optB86b-vdW+U gives VTaO4 [P-4m2] (on the lattice of LuTaO4) a net magnetization of 0.3 μB/atom.
DFT (PBE) gives hexagonal WN [P-6m2] a lowest optical-branch frequency at the BZ center (negative for an imaginary mode) of 450.8 cm^-1.
revTPSS gives TaSiC2 [R3m] an average DOS within approximately ±0.2 eV of the Fermi level of 0.382 states/eV per atom and an average electron speed at the Fermi level of 3.666 10⁵ m/s.
PET-OMat-S (machine-learned potential) gives Ga4PAs2Sb [Pm] a Debye temperature ΘD from the average sound velocity of 311.2 K.
DFT (PBE) gives ZnHg2S3 [C2] a low-frequency dielectric constant of 11.
DFT (PBEsol) gives Ti2SiGe [Pmmm] (-1.5% biaxial strain in the (001) plane) (remark: doubtful) a total energy per atom referenced to zero strain of 6.563 meV atom⁻¹.
revPBE predicts that FeCoNi2 [Pmmm] (on the lattice of FeCoPt2) has a net magnetization of 1.6 μB/atom.
rev-vdW-DF2 predicts that SnZrS4 [P-3m1] has a V/N of 23 Å^3/atom.
DFT (PBE) predicts that PbSiO3 [Pm-3m] (-1.6% biaxial strain in the (111) plane) has a hole effective mass mh* harmonically averaged over directions of 0.481 mₑ, a total energy per atom referenced to zero strain of 9.466 meV atom⁻¹ and a mean in-plane stress σ∥ (positive = tensile) of -8.842 GPa.
rSCAN gives MoCrN2 [P-3m1] an average DOS within approximately ±0.2 eV of the Fermi level of 0.639 states/eV per atom and an average electron speed at the Fermi level of 4.579 10⁵ m/s.
DFT (PBE) predicts that Cr4TaC5 [R-3m] (spins ferromagnetic) (remark: doubtful: it includes the strain energy of another functional's geometry) has a heat of formation of 0.0 eV atom⁻¹.
PET-OMAD-S (machine-learned potential) gives InScN2 [P-3m1] a V/N of 12 Å^3/atom.